Simulation summary

Calculations on the Zr_Nb defect in MoNb2TaW4 (Pmmm) (1 in 8) with GGA-PBEsol yield an average DOS within approximately ±0.4 eV of the Fermi level of 0.557 states/eV per atom.

With rVV10, we obtain for the Va_Se (q = 0) defect (site 3 of 4) in Hf3Se4Te2 (P3m1) (36-atom cell) an average DOS within approximately ±0.4 eV of the Fermi level of 0.341 states/eV per atom.

Calculations on a neutral Ag-on-Ni antisite in ZrNi4Ag (F-43m) (24-atom cell) with r²SCAN yield an average DOS within approximately ±0.4 eV of the Fermi level of 0.640 states/eV per atom.

With SG4, we obtain for a neutral Al vacancy (11-fold site) in Ir3Al4 (R-3m) (28-atom cell) an average DOS within approximately ±0.4 eV of the Fermi level of 0.413 states/eV per atom.

Calculations on In substituting for Zn in SrZn2 (P6/mmm) (1 in 24) with GGA-PBEsol yield an average DOS within approximately ±0.4 eV of the Fermi level of 0.692 states/eV per atom.

Calculations on the O_N defect (site 2 of 3) in MoN6Nb2Zr3 (P-6m2) (16.7% O) with r²SCAN+SOC yield an average DOS within approximately ±0.4 eV of the Fermi level of 0.370 states/eV per atom.

Calculations on PPdSr (I41md) with GGA-PBEsol yield an average DOS within approximately ±0.4 eV of the Fermi level of 0.434 states/eV per atom.

Calculations on Hf2Se6V (R-3) with MS-B86bl (remark: doubtful: the cells may be in different spin or electronic states, so their differences needn't come from the stated change) yield an average DOS within approximately ±0.4 eV of the Fermi level of 0.341 states/eV per atom, a spin polarisation in the vicinity of the Fermi level of 64.86 % and a max. atomic spin moment ms of 1.468 μB.

With rVV10, we obtain for Ta substituting for Pt in NbSnPtS6 (P3m1) (1 in 4) an average DOS within approximately ±0.4 eV of the Fermi level of 0.386 states/eV per atom.

With DFT-LDA, we obtain for W2Mo2GeSi7 (Cm) an average DOS within approximately ±0.4 eV of the Fermi level of 0.145 states/eV per atom.

With WC, we obtain for NbTi2Zn (I4/mmm) an average DOS within approximately ±0.4 eV of the Fermi level of 1.051 states/eV per atom.

With GFN1-xTB (tight binding), we obtain for the Sn_Ge (q = 0) defect (site 5 of 5) in Ge11Sn (C222) (24-atom cell) an average DOS within approximately ±0.4 eV of the Fermi level of 0.076 states/eV per atom.